| formula | system | functional | result |
|---|---|---|---|
| reactant complex for MoCl5 + cyclo[OSiH2OSiH2] → Mo(OSiH2OSiH2Cl)Cl4 in the gas phase | doublet; second reactant: a molecular model of a siloxane ring of two Si; surface modeled: silica | ωB97X-D3(BJ) | Si-Cl bond distance (bond that forms during the reaction) 3.08 Å; Si-Cl MBO (bond formed on reaction) 0.08 |
| first transition state in the aqueous cleavage of the Si-Cl bond of SiCl2(OH)-Cl by water (helped by HF) | 3 further explicit waters, etchant at 1 mol/L, associative path; at this point: Si-O forms and H transfer | B3LYP-D4/C-PCM | distance between the central Si and the leaving Cl 2.078 Å; imaginary-mode frequency ν_i (magnitude) 141 cm^-1; interatomic distance r(Si-O) for the developing bond 2.261 Å; angle between the incoming and leaving groups at the reaction center 81 ° |
| an intermediate of the gas-phase reaction SiCl3(CH2CH2CH3) + Si(NH2)4 → SiCl2(NH2)(CH2CH2CH3) + SiCl(NH2)3 | singlet, whose only reacting bonds are the old Si-N and the new Si-N, off the path; second reactant: a molecular model of an amino group; surface modeled: silicon nitride | ωB97X-D3(BJ) | Si-Cl bond distance (bond that forms during the reaction) 3.38 Å; Si-Cl MBO (bond formed on reaction) 0.10 |
| gas-phase silylation reaction SiCl(CH3)3 + Si2H6 → CH3Si(CH3)2SiH3 + SiH3Cl | - | ωB97X-D3(BJ) | Si–Cl interatomic distance for the bond that reacts in the first reactant 2.08 Å; Mayer bond index for the Si-Cl bond that reacts in the first reactant 1.09; Hirshfeld atomic charge on silicon in reactant 1 0.39 e; silicon-silicon internuclear separation in the reacting bond of the second reactant 2.33 Å; Mayer bond order for the Si-Si bond of the second reactant that undergoes reaction 0.95; Hirshfeld partial charge on Si at the reaction site of the second reactant 0.2 e |